* O vacancy near the interface of amorphous Al2O3 on bixbyite In2O3(001), at a depth of 4.7 Å from interface 1 in bixbyite In2O3: TASK (remark: one site in one model; shallow levels aren't counted) charge state of lowest formation energy with EF at the VBM of In2O3 in the bixbyite structure 2 e, equilibrium charge state (EF at the CBM of bixbyite-type In2O3) 0.00 e